Calculated properties

DFT (LDA) gives CdZn4Se5 in R3m an E_f of -0.64 eV per atom.
DFT-r2SCAN predicts that MnCo2Sn4 in R-3m has an E_f of 0.29 eV per atom.
DFT-PBEsol predicts that Gd3AlO in P-4m2 has an E_f of -1.43 eV per atom.
DFT-PBEsol predicts that InGa3Al2As6 in P3m1 has an E_f of -0.31 eV per atom.
rSCAN predicts that Zr3As4 in I-43d (remark: doubtful: it includes the strain energy of another functional's geometry) has an E_f of -1.08 eV per atom.
rVV10 gives RaAlInBr6 in R3 an E_f of -1.51 eV per atom.
optPBE-vdW gives Ta2Ti2C3 in R3m an E_f of -0.72 eV per atom.
DFT-HSE06 gives GaAl4N2P3 in I-4m2 an E_f of -0.71 eV per atom.
DFT-HSE06 predicts that WRh2Al in I4/mmm (remark: doubtful: it includes the strain energy of another functional's geometry) has an E_f of -0.51 eV per atom.
DFT-PBEsol predicts that Sc3RuRh2Ga3 in P-62m has an E_f of -0.78 eV per atom.
PET-MAD-S 1.6 (machine-learned potential) predicts that Au2Cu3In in P-62m has an E_f of 0.01 eV per atom.
rev-vdW-DF2 gives ScZr4TaSi4 in P4/m (remark: doubtful: it includes the strain energy of another functional's geometry) an E_f of -0.84 eV per atom.
PET-OMat-S (machine-learned potential) gives Ba2MgCdAu4Zn4 in C2/m an E_f of -0.48 eV per atom.
DFT-PBEsol predicts that Cd3AsClI2 in Pm has an E_f of -0.57 eV per atom.
DFT-HSE06 gives Hf2ZrN in Cmmm an E_f of -0.99 eV per atom.
DFT-PBEsol predicts that PVO4 in I4_1/amd has an E_f of -2.16 eV per atom.
PET-MAD-S 1.6 (machine-learned potential) gives InGa4AlP6 in P3m1 an E_f of -0.50 eV per atom.
WC gives KAuH3 in I4/mmm (remark: doubtful: it includes the strain energy of another functional's geometry) an E_f of -0.20 eV per atom.
rMS-RPBEl gives BaZnS2 in R-3m an E_f of -1.30 eV per atom.
Experimentally, NaTe (phase not stated) has a formation enthalpy of -41.4 kcal/mol, or -0.898 eV/atom (298 K). DFT-HSE06 gives NaTe in P6_3/mmc (remark: doubtful: it includes the strain energy of another functional's geometry) an E_f of -0.78 eV per atom.
PET-OMat-S (machine-learned potential) predicts that Ta5Pd in P4/mmm has an E_f of -0.09 eV per atom.
r²SCAN+D3(BJ) predicts that ZrAuF6 in P-1 has an E_f of -2.74 eV per atom.
PET-MAD-S 1.6 (machine-learned potential) predicts that HfThBr8 in I-4m2 has an E_f of -1.84 eV per atom.
BEEF-vdW gives B5N2SbPAs in Cm an E_f of 0.14 eV per atom.
PET-OMat-S (machine-learned potential) gives NbPdS2 in P-6m2 an E_f of -0.77 eV per atom.
DFT-PBEsol predicts that Na4AgI5 in Immm has an E_f of -1.19 eV per atom.
SevenNet-0 (machine-learned potential) predicts that titanite-type CaGe2O5 in C2/c has an E_f of -2.12 eV per atom.
DFT-r2SCAN predicts that Mn5Cu in Cmmm (remark: doubtful: the cell isn't fully relaxed) has an E_f of 0.20 eV per atom.
MACE-MPA-0 (machine-learned potential) predicts that Ti6GaO in R-3 has an E_f of -0.82 eV per atom.
DFT-PBEsol predicts that Mg6SnPbNF in F-43m has an E_f of -0.72 eV per atom.
DFT (LDA) gives TaNi2Ga in Fm-3m an E_f of -0.39 eV per atom.
PET-MAD-S 1.6 (machine-learned potential) predicts that Li2CN2 in R-3m has an E_f of -0.80 eV per atom.